DFT results

| formula | space group | system | theory | result |
|---|---|---|---|---|
| orthorhombic rubidium sodium cobalt fluoride (Rb₂NaCoF₆) | Immm | (0 0 1) slab, outermost layer NaCoF₄, subsurface F and, on the other side, outermost layer F, subsurface 2 Rb | r2SCAN+U | averaged surface energy E_surf 0.48 J/m²; position of filled surface states above the valence band edge 0.52 eV; mean direction-averaged surface stress (tensile positive) 0.6 N/m |
| tetragonal strontium manganese copper germanide (SrMnCuGe₂) | I-4m2 | (1 0 3) slab, outermost layer Mn, subsurface Ge and, on the other side, outermost layer Cu, subsurface Ge | r²SCAN | averaged surface energy E_surf 0.87 J/m²; mean direction-averaged surface stress (tensile positive) 0.5 N/m |
| y-Y₂Si₂O₇ | - | (0 1 0) slab, outermost layer a half layer of Y, subsurface 2 O | r²SCAN | averaged surface energy E_surf 1.52 J/m²; position of filled surface states above the valence band edge 0.38 eV; onset of empty surface states below the bulk CB edge 1.41 eV; mean direction-averaged surface stress (tensile positive) -0.2 N/m |
| cubic Y-Pt-Ga compound Y₆Pt₁₃Ga₄ | Im-3m | (1 1 0) slab, outermost layer Y₂Pt₃Ga₂, subsurface 2 Y and, on the other side, outermost layer 2 Y, subsurface 4 Pt | r²SCAN | averaged surface energy E_surf 1.53 J/m²; mean direction-averaged surface stress (tensile positive) 1.9 N/m |
| tetragonal Ag₂HgGeTe₄ | I-4 | (1 1 2) slab, outermost layer Te, subsurface Ag₂HgGe and, on the other side, outermost layer 3 Te, subsurface Ag₂HgGe | r2SCAN+rVV10 | averaged surface energy E_surf 0.46 J/m²; mean direction-averaged surface stress (tensile positive) 0.0 N/m |
| triclinic Ga₂₇As₂₆N | P1 | (1 0 -1) slab, outermost layer Ga, subsurface Ga₈As₉ and, on the other side, outermost layer Ga₉As₈N, subsurface Ga | r²SCAN | averaged surface energy E_surf 0.71 J/m²; mean direction-averaged surface stress (tensile positive) 0.5 N/m |
| tetragonal titanium tantalum carbide (Ti₄TaC₄) | I4/m | (1 1 0) slab, outermost layer Ta, subsurface TiC and, on the other side, outermost layer TiC, subsurface C | r²SCAN | averaged surface energy E_surf 3.02 J/m²; mean direction-averaged surface stress (tensile positive) 1.3 N/m |
| rhombohedral titanium tantalum carbide (TiTaC₂) | R-3m | (10-11) slab, outermost layer C, subsurface Ta and, on the other side, outermost layer Ti, subsurface C | r²SCAN | averaged surface energy E_surf 3.50 J/m²; mean direction-averaged surface stress (tensile positive) 0.6 N/m |
| rhombohedral Y-Ir-Al compound Y₂Ir₃Al | R-3m | (10-11) slab, outermost layer Ir, subsurface Y and, on the other side, outermost layer Y, subsurface Ir₂Al | r²SCAN | averaged surface energy E_surf 1.95 J/m²; mean direction-averaged surface stress (tensile positive) 2.8 N/m |
| NiSi64 | P-43m | (100) surface, ending in NiSi8 over 8 Si and, on the other side, ending in 8 Si over 8 Si, 8 Si, 8 Si, 8 Si, 8 Si and 8 Si | r²SCAN | averaged surface energy E_surf 1.82 J/m²; mean direction-averaged surface stress (tensile positive) 0.7 N/m |
| monoclinic Cu₂CdGeSe₃S | Cm | (0 0 1) slab, outermost layer a half layer of Cu, subsurface 2 Se and, on the other side, outermost layer a half layer of Cu, subsurface SeS | r²SCAN | averaged surface energy E_surf 0.32 J/m²; mean direction-averaged surface stress (tensile positive) 0.1 N/m |
| cubic praseodymium ruthenium antimonide (PrRu₄Sb₁₂) | Im-3 | (2 1 1) slab, outermost layer Sb, subsurface PrRu (out of PrRu₂) and Sb and, on the other side, outermost layer Ru (out of PrRu₂), subsurface Sb | r²SCAN | averaged surface energy E_surf 1.13 J/m²; mean direction-averaged surface stress (tensile positive) 0.3 N/m |
| orthorhombic barium gallium silicide (Ba₃Ga₃Si) | Imm2 | (0 0 1) slab, outermost layer Ba, subsurface Ga | r²SCAN | averaged surface energy E_surf 0.27 J/m²; mean direction-averaged surface stress (tensile positive) 0.7 N/m |
| cubic gallium silicide (GaSi₆₄) | P-43m | (1 0 0) slab, outermost layer 8 Si, subsurface 8 Si, 8 Si, 8 Si, 8 Si, 8 Si and GaSi₈ and, on the other side, outermost layer 8 Si, subsurface GaSi₈ | r²SCAN | averaged surface energy E_surf 1.35 J/m²; mean direction-averaged surface stress (tensile positive) 0.8 N/m |
| inverse perovskite Tb₃InN | - | (1 1 1) slab, outermost layer Tb₃In, subsurface N and, on the other side, outermost layer N, subsurface Tb₃In | r²SCAN | averaged surface energy E_surf 1.53 J/m²; mean direction-averaged surface stress (tensile positive) 0.3 N/m |
| hexagonal Pr-Mg-Pt compound PrMgPt | P-62m | (11-20) slab, outermost layer a half layer of Mg, subsurface 2 Pr and, on the other side, outermost layer a half layer of Mg, subsurface 2 Mg | r²SCAN | averaged surface energy E_surf 1.05 J/m²; mean direction-averaged surface stress (tensile positive) 1.2 N/m |
| TmAl2 | Fd-3m | (110) surface, ending in TmAl over Al and, on the other side, ending in Al over TmAl | r²SCAN | averaged surface energy E_surf 1.56 J/m²; mean direction-averaged surface stress (tensile positive) 0.9 N/m |
| La4Rh3 | I-43d | (110) surface, ending in Rh over La and, on the other side, ending in Rh over Rh and La | r²SCAN | averaged surface energy E_surf 0.88 J/m²; mean direction-averaged surface stress (tensile positive) 0.1 N/m |
| tetragonal Ca-Ga compound Ca₅Ga₃ | I4/mcm | (1 1 0) slab, outermost layer a half layer of Ga, subsurface 2 Ca and, on the other side, outermost layer a half layer of Ga, subsurface Ca₄Ga₂ | r²SCAN | averaged surface energy E_surf 0.81 J/m²; mean direction-averaged surface stress (tensile positive) -0.1 N/m |
| Sc2GaGe | Amm2 | (100) surface, ending in ScGe over ScGa and, on the other side, ending in ScGa over ScGe | r²SCAN | averaged surface energy E_surf 1.48 J/m²; mean direction-averaged surface stress (tensile positive) 2.4 N/m |
| tetragonal magnesium arsenide (MgAs₂) | I4₁22 | (1 0 0) slab, outermost layer As, subsurface 2 Mg and, on the other side, outermost layer 2 As, subsurface As | r²SCAN | averaged surface energy E_surf 0.67 J/m²; position of filled surface states above the valence band edge 0.51 eV; onset of empty surface states below the bulk CB edge 0.22 eV; mean direction-averaged surface stress (tensile positive) 0.6 N/m |
| monoclinic Sn₄TeSe₃ | Pm | (1 0 -1) slab, outermost layer 2 Sn, subsurface TeSe and, on the other side, outermost layer SnSe₂, subsurface Sn | r2SCAN+rVV10 | averaged surface energy E_surf 0.34 J/m²; mean direction-averaged surface stress (tensile positive) 0.0 N/m |
| tetragonal hafnium gallium antimonide (Hf₂GaSb₃) | P-4m2 | (1 0 1) slab, outermost layer Sb, subsurface Ga and, on the other side, outermost layer Sb, subsurface Sb and 2 Hf | r²SCAN | averaged surface energy E_surf 1.13 J/m²; mean direction-averaged surface stress (tensile positive) 1.4 N/m |
| cubic barium copper silicide (BaCuSi) | P2₁3 | (1 1 0) slab, outermost layer 2 Ba, subsurface BaCuSi and, on the other side, outermost layer BaCuSi, subsurface Si | r²SCAN | averaged surface energy E_surf 0.82 J/m²; mean direction-averaged surface stress (tensile positive) 0.4 N/m |